Calculated properties

We ran r2SCAN on Lu2MnS4 (Fd-3m) and found that its vibrational free energy (50 K) is 35 meV/atom, its vibrational free energy (100 K) is 31 meV/atom, its vibrational free energy (200 K) is 13 meV/atom, its vibrational free energy (298 K) is -15 meV/atom, its vibrational free energy (600 K) is -143 meV/atom and its vibrational free energy (1000 K) is -372 meV/atom.
We ran r2SCAN+rVV10 on pilsenite (Bi4Te3) and found that its vibrational free energy (50 K) is 12 meV/atom, its vibrational free energy (100 K) is 2 meV/atom, its vibrational free energy (200 K) is -33 meV/atom, its vibrational free energy (298 K) is -81 meV/atom, its vibrational free energy (600 K) is -273 meV/atom and its vibrational free energy (1000 K) is -587 meV/atom.
When CaBi2PdO6 (R3) is calculated with r2SCAN, the vibrational free energy (50 K) is 55 meV/atom, the vibrational free energy (100 K) is 52 meV/atom, the vibrational free energy (200 K) is 39 meV/atom, the vibrational free energy (298 K) is 18 meV/atom, the vibrational free energy (600 K) is -85 meV/atom and the vibrational free energy (1000 K) is -278 meV/atom.
We ran r2SCAN on Sc4BCl6 (Pbam) and found that its vibrational free energy (50 K) is 42 meV/atom, its vibrational free energy (100 K) is 40 meV/atom, its vibrational free energy (200 K) is 26 meV/atom, its vibrational free energy (298 K) is 2 meV/atom, its vibrational free energy (600 K) is -111 meV/atom and its vibrational free energy (1000 K) is -320 meV/atom.
We ran r2SCAN+rVV10 on Na3DyCl6 (P21/c) and found that its vibrational free energy (50 K) is 26 meV/atom, its vibrational free energy (100 K) is 20 meV/atom, its vibrational free energy (200 K) is -3 meV/atom, its vibrational free energy (298 K) is -38 meV/atom, its vibrational free energy (600 K) is -188 meV/atom and its vibrational free energy (1000 K) is -447 meV/atom.
We ran r2SCAN on N12 P6 Te1 Zn4 (No. 217) and found that its vibrational free energy (50 K) is 100 meV/atom, its vibrational free energy (100 K) is 99 meV/atom, its vibrational free energy (200 K) is 93 meV/atom, its vibrational free energy (298 K) is 81 meV/atom, its vibrational free energy (600 K) is 16 meV/atom and its vibrational free energy (1000 K) is -121 meV/atom.
We ran r2SCAN on Eu2 F8 Rb1 (No. 12) and found that its vibrational free energy (50 K) is 40 meV/atom, its vibrational free energy (100 K) is 37 meV/atom, its vibrational free energy (200 K) is 21 meV/atom, its vibrational free energy (298 K) is -4 meV/atom, its vibrational free energy (600 K) is -123 meV/atom and its vibrational free energy (1000 K) is -340 meV/atom.
When perovskite-type LaRh3B is calculated with r2SCAN, the vibrational free energy (50 K) is 38 meV/atom, the vibrational free energy (100 K) is 34 meV/atom, the vibrational free energy (200 K) is 15 meV/atom, the vibrational free energy (298 K) is -14 meV/atom, the vibrational free energy (600 K) is -144 meV/atom and the vibrational free energy (1000 K) is -375 meV/atom.